Computed values

[r2SCAN ΔSCF on HSE06 geometries] Si(001)–SiO2 interface, Si atom (bonded to 3 O at 1.61 to 1.63 Å and 1 S at 2.12 Å; bonded to the added S; 3.2 Å into the amorphous SiO2 from the interface) at a Si dangling bond (backed by three O) with added SH (charge 0; 3.3 Å into the amorphous SiO2 from the interface) in a stack (remark: atoms' shifts narrowly missed their lab check; one small model of the interface; the frozen core made Si's shifts 12% too large in test molecules): Si 2p BE shift vs. the same atom without the defect = 0.42 eV
[HSE06 ΔSCF on r2SCAN geometries] elemental silicon-I, Al-O pair (Al_Si–O_i), charge -1, atom: Si with 3 Si at 2.30 to 2.34 Å, 1 Al at 2.40 Å and 1 O at 2.95 Å, 2.4 Å from the defect (remark: such values missed their lab check; one k-point can split like atoms by about 0.3 eV; the frozen core may make Si's shifts 10 to 20% too large): Si 2p core-electron binding energy shift (ΔCEBE) relative to the pristine lattice = -1.08 eV
[HSE06 ΔSCF] SiO2 on (001)-oriented Si0.75Ge0.25 strained to match the silicon lattice, Si atom (bonded to 3 O at 1.61 to 1.64 Å and 1 Si at 2.41 Å; 1.2 Å from the defect's centre; 3.3 Å into the amorphous SiO2 from the interface) at an O vacancy (charge 0; 2.7 Å into the amorphous SiO2 from the interface) in a stack (remark: atoms' shifts narrowly missed their lab check; one small model of the interface; the alloy is an ordered stand-in; the frozen core made Si's shifts 12% too large in test molecules; includes this model's interface dipole): Si 2p binding energy shift referenced to the average in the interior of defect-free Si0.75Ge0.25 = 3.13 eV
[HSE06 ΔSCF on r2SCAN geometries] Si2N2O (Cmc21), B on Si's site next to O on N's site, charge 0, atom: Si with 2 O at 1.62 to 1.64 Å and 2 N at 1.72 Å, 1.6 Å from the defect (remark: such values missed their lab check; the frozen core may make Si's shifts 10 to 20% too large): Si 2p core-electron binding energy shift (ΔCEBE) relative to the pristine lattice = 0.34 eV
[HSE06 ΔSCF on r2SCAN geometries] 4H-carborundum, P-vacancy pair (P_Si–Vac_C), 4H polytype, charge +1, on the C site with 4 Si at 1.88 to 1.90 Å and the Si site with 4 C at 1.89 to 1.90 Å, atom: Si with 3 C at 1.86 to 1.88 Å, 1.9 Å from the defect (remark: such values missed their lab check; the frozen core may make Si's shifts 10 to 20% too large): Si 2p binding energy shift with respect to the corresponding site in the pristine bulk = 0.35 eV, Si 2p core-level binding energy shift relative to the average over Si sites in the perfect crystal = 0.33 eV
[r2SCAN ΔSCF on HSE06 geometries] HfO2/SiO2 on (001) Si0.75Ge0.25 coherently strained to silicon, Si atom (bonded to 3 O at 1.62 to 1.67 Å and 1 Si at 2.52 Å; 1.4 Å from the defect's centre; 2.4 Å into the amorphous SiO2 from the Si0.75Ge0.25/SiO2 interface at the channel's upper face) at an O vacancy (charge 0; 2.2 Å into the amorphous SiO2 from the Si0.75Ge0.25/SiO2 interface at the channel's upper face) in a stack (remark: atoms' shifts narrowly missed their lab check; one small model of the interface; the alloy is an ordered stand-in; the frozen core made Si's shifts 12% too large in test molecules): Si 2p BE shift vs. the same atom without the defect = -0.75 eV
[PBEsol ΔSCF on HSE06 geometries] monoclinic HfO2(001) film on an amorphous SiO2 substrate, Si atom (bonded to 4 O at 1.60 to 1.61 Å; 5.8 Å into the amorphous SiO2 from the interface) in a stack (remark: atoms' shifts narrowly missed their lab check; one small model of the interface; the frozen core made Si's shifts 12% too large in test molecules): Si 2p CLS vs. mean BE inside a-SiO2 = -0.19 eV, initial-state contribution to the Si 2p core-level shift relative to the mean line inside the amorphous SiO2 = -0.20 eV, core-hole screening contribution to the Si 2p shift with respect to the average line in the interior of the amorphous SiO2 = 0.01 eV
[HSE06 ΔSCF] SiO2 on 4H-SiC(0001) and (000-1), Si atom (bonded to 4 C at 1.79 to 1.92 Å; 1.8 Å from the defect's centre; 1.4 Å into the 4H-SiC from the interface at the C face (000-1) of 4H-SiC) at a C dangling bond (backed by three Si) (charge -1; 0.8 Å into the 4H-SiC from the interface at the C face (000-1) of 4H-SiC) in a stack (remark: atoms' shifts narrowly missed their lab check; one small model of the interface; the frozen core made Si's shifts 12% too large in test molecules): Si 2p BE shift vs. the same atom without the defect = -1.00 eV